r²SCAN with HSE06 band edges gives As$_\text{i}$ in chalcopyrite Ga$_{2}$AsP a number of unpaired spins in charge state +1 of 0.00, a number of unpaired spins in charge state 0 of 1 and a number of unpaired spins in charge state -1 of 0.00.
r²SCAN+rVV10 predicts that TlOsO$_{3}$ in R$\bar{3}$ has an energy per unit area required to peel a layer from the bulk of 19.8 meV/Å^2, a per-atom exfoliation energy of 48 meV per atom, a monolayer ionization energy of 4.48 eV and a monolayer electron affinity χ of 3.19 eV.
r²SCAN+rVV10 with HSE06 band edges gives Sr on Rb's site in Rb2Pt3S4 in Fmmm (in the growth that favours it most) (remark: further charges may be stable) a defect formation energy at mid-gap of 1.88 eV.
r²SCAN with HSE06 band edges predicts that K$_\text{Ba}$ in BaAl(BO$_{3}$)F$_{2}$ in P$\bar{6}$2c (remark: further charges may be stable) has a number of unpaired spins in charge state 0 of 1 and a number of unpaired spins in charge state -1 of 0.00.
r²SCAN+U gives a chemically disordered alloy of Zn$_{0.75}$Co$_{0.25}$PtF$_{6}$ in R$\bar{3}$ a mean abs. μ$_{spin}$ in Co spheres of 2.64 μ_B.
HSE06 gives Ba$_{3}$OS$_{2}$ (10$\bar{1}$1) in P$\bar{3}$m1 (top layer half a plane of O, then Ba, from the bulk band edges) a CBM depth below vacuum of 1.59 eV.
r2SCAN predicts that Ag$_{2}$HgSiS$_{4}$ in Pmn2$_{1}$ has a theoretical min. direct gap (incl. SOC) of 0.93 eV.
r²SCAN+rVV10 predicts that Bi$_{3}$IrS$_{6}$ in P2$_{1}$/m has an energy per unit area required to peel a layer from the bulk of 40.0 meV/Å^2, a per-atom exfoliation energy of 112 meV per atom and an E$_{exf}$ (unrelaxed layer) of 51.3 meV/Å^2.
r2SCAN predicts that the (011) surface of Y3Pt2Ga9 in Immm (ending in Ga over Y) has an E$_{vac}$ − E$_{F}$ of 3.76 eV.
HSE06 predicts that Ar hopping between interstitial positions in SiGe in F$\bar{4}$3m (ordered zinc-blende, net charge 0) has a migration barrier for 3D percolation of 1.44 eV.
r2SCAN gives norsethite BaMg(CO$_{3}$)$_{2}$ in R$\bar{3}$m a nearest-neighbour C–O distance of 1.28 Å, a nearest-neighbour Mg–O distance of 2.06 Å and a nearest-neighbour Ba–O distance of 2.94 Å.
HSE06 predicts that Br migration by the interstitial mechanism in GaAs (zinc-blende, charge +1) (remark: not checked against measurements) has a migration energy E$_{m}$ for 3D transport of 1.16 eV.